At the r²SCAN and HSE06 level, monoclinic AlB12C2 [Cm] shows a high-frequency dielectric constant of 12.2, an ε_ionic of 2.94, an index of refraction (n) of 3.50, a Δn of 0.697, a below-gap reflectance of 0.308 and an electronic polarizability αe of 21.7 Å³ per formula unit.